| crystal | space group | case | theory | remark | result |
|---|---|---|---|---|---|
| monoclinic AlPSeS2 | C2/m | - | r²SCAN+D3(BJ) | - | highest Gamma-point phonon wavenumber of the calculated cell 511.2 1/cm; enthalpy of mixing ΔH_mix from the C2/m end members AlPSe3 and AlPS3 30.31 meV/atom |
| tetragonal CuAuIn2Te4 | I-4 | - | r²SCAN | - | highest Gamma-point phonon wavenumber of the calculated cell 171.1 1/cm; enthalpy of mixing ΔH_mix from the I-42d end members AuInTe2 and CuInTe2 1.010 meV/atom |
| Nb2O5 | P-1 | on the lattice of V2O5 | HSE06+D3(BJ) | - | highest Gamma-point phonon wavenumber of the calculated cell 1033 1/cm |
| triclinic Cd5HgS6 | P1 | - | HSE06+D3(BJ) | - | highest Gamma-point phonon wavenumber of the calculated cell 326.5 1/cm |
| LaLu3O6 | Pmn21 | - | r²SCAN | - | highest Gamma-point phonon wavenumber of the calculated cell 600.9 1/cm; enthalpy of mixing ΔH_mix from the Pnma end members La2O3 and Lu2O3 21.09 meV/atom |
| monoclinic In2O3 | C2/m | - | GGA-PBEsol | - | highest Gamma-point phonon wavenumber of the calculated cell 626.9 1/cm |
| KSrBi | P4/nmm | - | MACE-MPA-0 (machine-learned potential) | - | highest Gamma-point phonon wavenumber of the calculated cell 128.1 1/cm |
| La3Au3SbP2H3 | R3 | - | GGA-PBEsol | - | highest Gamma-point phonon wavenumber of the calculated cell 1192 1/cm |
| monoclinic W2S5O | C2/m | - | GGA-PBEsol | - | highest Gamma-point phonon wavenumber of the calculated cell 713.2 1/cm |
| monoclinic Y2SiC2N6 | C2/m | - | PET-OMat-S (machine-learned potential) | - | highest Gamma-point phonon wavenumber of the calculated cell 2019 1/cm |
| FeB-type ZrGe | - | - | PET-MAD-S 1.6 (machine-learned potential) | - | highest Gamma-point phonon wavenumber of the calculated cell 237.3 1/cm |
| Ni2Pt2Al | C2/m | - | PET-OMat-S (machine-learned potential) | - | highest Gamma-point phonon wavenumber of the calculated cell 321.6 1/cm; enthalpy of mixing ΔH_mix from the I4/m end members Ni4Al and Pt4Al -74.43 meV/atom |
| rhombohedral ScGeSe3 | R-3 | - | r²SCAN+D3(BJ) | - | highest Gamma-point phonon wavenumber of the calculated cell 331.6 1/cm |
| orthorhombic GeTe | - | - | MACE-MPA-0 (machine-learned potential) | doubtful | highest Gamma-point phonon wavenumber of the calculated cell 179.5 1/cm |
| MgCd2Ir2Ag | I4mm | - | SevenNet-0 (machine-learned potential) | doubtful: it relaxed to a cell whose proportions differ from the given one's by over 8% | highest Gamma-point phonon wavenumber of the calculated cell 270.8 1/cm; enthalpy of mixing ΔH_mix from the P4/mmm end members Mg3Ir2Ag and Cd3Ir2Ag -14.90 meV/atom |
| RbLiSe | P4/nmm | - | GGA-PBEsol | - | highest Gamma-point phonon wavenumber of the calculated cell 356.6 1/cm |